Simulation summary

r²SCAN+U shifted to the HSE06 gap predicts that Zn2FeRh3O8 [R-3m, no. 166] has a lowest photon energy with direct absorption coefficient α_dir ≥ 1 μm⁻¹ of 2.86 eV, a calculated E_onset − Eg of 0.23 eV, a lowest photon energy with direct absorption coefficient α_dir ≥ 10 μm⁻¹ of 3.21 eV, an absorption coefficient at 589 nm from direct transitions of 0.00 per μm and a theoretical maximum power conversion efficiency of a 0.5 μm thick solar cell from direct absorption of 5.9 %.

r²SCAN+rVV10 shifted to the HSE06 gap predicts that C7H9Cl4Hg2NO [P-1] has a lowest photon energy with direct absorption coefficient α_dir ≥ 1 μm⁻¹ of 4.26 eV, a calculated E_onset − Eg of 0.13 eV, a lowest photon energy with direct absorption coefficient α_dir ≥ 10 μm⁻¹ of 4.84 eV, an absorption coefficient at 589 nm from direct transitions of 0.00 per μm and a theoretical maximum power conversion efficiency of a 0.5 μm thick solar cell from direct absorption of 0.0 %.

r²SCAN shifted to the HSE06 gap predicts that BaY2CuO5 [Pnma] has a lowest photon energy with direct absorption coefficient α_dir ≥ 1 μm⁻¹ of 3.79 eV, a calculated E_onset − Eg of 0.01 eV, a lowest photon energy with direct absorption coefficient α_dir ≥ 10 μm⁻¹ of 3.83 eV, an absorption coefficient at 589 nm from direct transitions of 0.00 per μm and a theoretical maximum power conversion efficiency of a 0.5 μm thick solar cell from direct absorption of 0.3 %.

r²SCAN shifted to the HSE06 gap predicts that Rb3CuF5 [P4/mbm] has a lowest photon energy with direct absorption coefficient α_dir ≥ 1 μm⁻¹ of 6.81 eV, a calculated E_onset − Eg of 1.58 eV, a lowest photon energy with direct absorption coefficient α_dir ≥ 10 μm⁻¹ of 6.89 eV, an absorption coefficient at 589 nm from direct transitions of 0.00 per μm and a theoretical maximum power conversion efficiency of a 0.5 μm thick solar cell from direct absorption of 0.0 %.